Task: estimate the LDA result for TaFeRh2 [P4/mmm] (on the lattice of TaRuRh2).
Answer: mean density of states in a window of roughly ±0.2 eV centred on E$_{F}$ 0.961 states/eV per atom, average band velocity magnitude at E$_{F}$ 3.429 10⁵ m/s, spin polarisation of the electronic states near the Fermi level -10.49 % and highest spin magnetic moment among all atomic sites 1.583 μB